compound; case; theory; remark; log10 of the net turnover frequency in s⁻¹ at 150 °C, neglecting competing reactions; log10 of the net turnover frequency in s⁻¹ at 250 °C, neglecting competing reactions; log10 of the net turnover frequency in s⁻¹ at 350 °C, neglecting competing reactions
amorphous HfO2 with 6.7 OH/nm²; "reaction O-H* + HfCp(OMe)3 → O-Hf(C5H5)(OMe)2* + MeOH (HfCp(OMe)3 = (cyclopentadienyl)trimethoxohafnium) at a full inhibitor layer of (dimethylamino)trimethylsilane (bound by SiMe3(NMe2) + H* → SiC3H9* + C2H7N; 2.5 per nm²), supercell area 1.19 nm², p_gas = 10 Pa"; transition-state theory on r2SCAN+rVV10; "not checked against measurements; one patch of a glass that a learned potential made; with estimated vibrations"; -9.4; -9.0; -8.7